Simulation summary

BaCu₂Si (P6₃/mmc, No. 194) by PET-OMAD-S (machine-learned potential) => C44 9.53 GPa, Poisson's ratio (Hill) 0.306, vL (polycrystal) 3.879 km/s, vt (polycrystal) 2.050 km/s, θD^el 248.1 K
KAgMnF₄ (P4/mmm, No. 123) by PBE+U => magnetic moment 0.00 μ_B/atom